{"formula": "Ca2MgMoN4", "sg": "Pmn21", "xc": "r²SCAN", "m_h* (∥ b) [mₑ]": 1.6, "effective hole mass along the crystallographic c axis [mₑ]": 2.2, "a-axis hole effective mass [mₑ]": 11}
{"formula": "LiPaBr6", "sg": "C2", "xc": "r²SCAN+rVV10", "m_h* (∥ b) [mₑ]": 1.1, "hole effective mass along a direction 10° from [101] [mₑ]": 1.4, "hole effective mass along a direction 10° from [10−1] [mₑ]": 14}
{"formula": "C16H22F4I2N2", "sg": "P-1", "xc": "r²SCAN+rVV10", "a-axis hole effective mass [mₑ]": 1.7, "m_h* (12° from b) [mₑ]": 17}
{"formula": "C12H19NO3", "sg": "P1", "xc": "r²SCAN+rVV10", "m_h* (5° from a) [mₑ]": 16}
{"formula": "ZrTe2Br5", "sg": "C2/m", "xc": "r²SCAN+rVV10", "hole mass 11° off the ab-plane normal [mₑ]": 1.4, "m_h* (∥ b) [mₑ]": 1.5, "m_h* (11° from a) [mₑ]": 7.7}
{"formula": "C29H33BNO2P", "sg": "P1", "xc": "r²SCAN+rVV10", "m_h* (∥ b) [mₑ]": 5.8}
{"formula": "Rb2PuBr4F2", "sg": "C2/m", "xc": "r²SCAN+rVV10", "hole effective mass along a direction 23° from [101] [mₑ]": 0.81, "hole effective mass along a direction 15° from [10−1] [mₑ]": 2.0, "m_h* (∥ b) [mₑ]": 2.3}
{"formula": "NaPbTaO5", "sg": "C2/c", "xc": "r²SCAN", "hole effective mass along a direction 8° from [101] [mₑ]": 1.5, "m_h* (∥ b) [mₑ]": 5.3, "hole effective mass along a direction 15° from [10−1] [mₑ]": 9.2}
{"formula": "RbCmCl4", "sg": "P-1", "xc": "r²SCAN+rVV10", "effective mass of holes at 9° to the ac-plane normal [mₑ]": 3.1, "m_h* (9° from a) [mₑ]": 6.8, "hole mass 2° off the ab-plane normal [mₑ]": 21}
{"formula": "Li3Ca3Bi2Sb", "sg": "P-62m", "xc": "r²SCAN+rVV10", "hole effective mass in the ab plane [mₑ]": 0.75, "effective hole mass along the crystallographic c axis [mₑ]": 0.18}
{"formula": "Ra2PuN3", "sg": "Cmcm", "xc": "r²SCAN", "a-axis hole effective mass [mₑ]": 0.86, "effective hole mass along the crystallographic c axis [mₑ]": 1.0, "m_h* (∥ b) [mₑ]": 2.7}
{"formula": "La4CmN5", "sg": "I4", "xc": "r²SCAN", "hole effective mass in the ab plane [mₑ]": 0.51, "effective hole mass along the crystallographic c axis [mₑ]": 2.2}
{"formula": "Mg30NiTiO32", "sg": "P4/mmm", "xc": "r²SCAN+U", "effective hole mass along the crystallographic c axis [mₑ]": 0.79}
{"formula": "LiBaLaS3", "sg": "Pnma", "xc": "r²SCAN", "a-axis hole effective mass [mₑ]": 1.1, "effective hole mass along the crystallographic c axis [mₑ]": 1.4, "m_h* (∥ b) [mₑ]": 1.8}
{"formula": "Ba3CdNb2O9", "sg": "P-3m1", "xc": "r²SCAN", "hole effective mass in the ab plane [mₑ]": 1.4, "effective hole mass along the crystallographic c axis [mₑ]": 1.5}
{"formula": "Pb2InBr5", "sg": "P21/c", "xc": "r²SCAN+rVV10", "hole effective mass at 2 degrees from the direction perpendicular to the bc plane [mₑ]": 0.72, "valence-band hole effective mass at an angle of 2° to c [mₑ]": 1.2, "m_h* (∥ b) [mₑ]": 1.4}